DFT results

r²SCAN run on Ag5Pb2O6 (P-31m), nitrogen-for-oxygen substitution, on 1 of 12 sublattice sites finished: electronic density of states near the Fermi level (within about 0.4 eV) = 0.072 states/eV per atom
r2SCAN+rVV10 run on L12 AuCu3 (Pm-3m), nickel-for-gold substitution, on 1 of 8 sublattice sites finished: electronic density of states near the Fermi level (within about 0.4 eV) = 0.283 states/eV per atom
GGA-PBEsol run on Zr2S (P-3m1) finished: electronic density of states near the Fermi level (within about 0.4 eV) = 0.566 states/eV per atom, G_VRH = 47.26 GPa, VRH Young's modulus = 126.2 GPa, elastic constant C11 = 195.7 GPa, elastic constant C12 = 81.96 GPa, elastic constant C13 = 92.95 GPa
r²SCAN run on MgRh3In2 (P4/mmm), thallium-for-indium substitution, on 1 of 8 sublattice sites finished: electronic density of states near the Fermi level (within about 0.4 eV) = 0.275 states/eV per atom